Computed values

Within rev-vdW-DF2, the reaction CH3C(C)CH3* + O* → CH3C(C)CH2* + OH* on W(110) (remark: this method missed its lab check) is found to have an activation barrier from the separately adsorbed reactants of 1.29 eV.
Within optB88-vdW//rev-vdW-DF2, the reaction Ru(MeCp)2* + H* → Ru(MeCp)* + MeCpH* on Ru(0001) (MeCpH: 1-methylcyclopentadiene) (remark: the same calculation in rev-vdW-DF2 missed its lab check; the path may rise further; only an estimate, as no saddle converged) is found to have an activation barrier from the separately adsorbed reactants of 1.40 eV.
Within optB88-vdW//rev-vdW-DF2, the reaction Al(N(CH3)2)3* + CoCl2* → Al(N(CH3)2)3Cl* + CoCl* on Al/Co-terminated CoAl(110) (remark: the same calculation in rev-vdW-DF2 missed its lab check; the barrier may be far too high, as the path may not begin at the reactant's lowest pose) is found to have an activation barrier from the separately adsorbed reactants of 1.38 eV.
acac* + CH3OH* → Hacac* + CH3O* on Ir(111) (Hacac: acetylacetone (enol), acac: acetylacetonate) was studied in rev-vdW-DF2 (remark: this method missed its lab check; the top lies below the separated reactants or products), where its activation barrier from the separately adsorbed reactants equals 0.09 eV.
Within rev-vdW-DF2, the elementary step H* + Ta(CH3CH(CH2)CH3)F4* → CH3CH(CH3)CH3* + TaF4* on Al3Ta(110) (Al termination) (remark: this method missed its lab check; a lower minimum lies just before the saddle) is found to have an activation barrier from the separately adsorbed reactants of 0.30 eV.
the reaction RhCp(CO)2* + O* → Rh(cyclo[CCHCHCHCH])(CO)2* + OH* on Rh(111) precovered with 10.2 O per nm² (1.57 nm² cell) was studied in rev-vdW-DF2 (remark: this method missed its lab check on clean surfaces' barriers), where its activation barrier from the separately adsorbed reactants equals 1.93 eV.
Within optB88-vdW//rev-vdW-DF2, the surface reaction Zn(C2H5)2F(ads) + MoO2F(ads) → MoO2(C2H5)F(ads) + Zn(C2H5)F(ads) on Mo(110) (remark: the same calculation in rev-vdW-DF2 missed its lab check; a bond is so stretched that an adsorbate may be little more than its pieces; the barrier may be far too high, as the path may not begin at the reactant's lowest pose; only an estimate, as no saddle converged) is found to have an activation barrier from the separately adsorbed reactants of 1.10 eV.
the reaction NH* + O* → OH* + N* on Al-terminated γ-TiAl(110) was studied in rev-vdW-DF2 (remark: this method missed its lab check), where its activation barrier from the separately adsorbed reactants equals 1.21 eV.
SiN(CH3)2* + H* → HN(CH3)2* + Si* on the Ni-terminated δ-Ni2Si(100) surface (b < a < c) was studied in r2SCAN+rVV10//rev-vdW-DF2 (remark: the same calculation in rev-vdW-DF2 missed its lab check), where its activation barrier from the separately adsorbed reactants equals 1.69 eV.
the elementary step CH2CN* + O* → CHCN* + OH* on Ni(111) was studied in optB88-vdW//rev-vdW-DF2 (remark: the same calculation in rev-vdW-DF2 missed its lab check), where its activation barrier from the separately adsorbed reactants equals 1.40 eV.
Within r2SCAN+rVV10//rev-vdW-DF2, the step AlH(CH3)2I* + Cu* → AlH(CH3)I* + Cu(CH3)* on the Al-terminated (001) facet of the θ phase of CuAl2 (remark: the same calculation in rev-vdW-DF2 missed its lab check; the surface itself rearranges; the saddle is only one stage's, and another may be higher; DFT didn't follow the whole path) is found to have an activation barrier from the separately adsorbed reactants of 0.65 eV.
the reaction acac* + NH3* → Hacac* + NH2* on Pt(111) (Hacac: acetylacetone (enol), acac: acetylacetonate) was studied in optB88-vdW//rev-vdW-DF2 (remark: the same calculation in rev-vdW-DF2 missed its lab check; the barrier may be too low, as DFT didn't follow the whole path), where its activation barrier from the separately adsorbed reactants equals 0.97 eV.
Within r2SCAN+rVV10//rev-vdW-DF2, the reaction WF6* + SiCl3* → WF5* + SiCl3F* on the Si-terminated tetragonal WSi2(112) surface (remark: the same calculation in rev-vdW-DF2 missed its lab check; a much lower path may exist; further bonds break past the saddle) is found to have an activation barrier from the separately adsorbed reactants of 2.11 eV.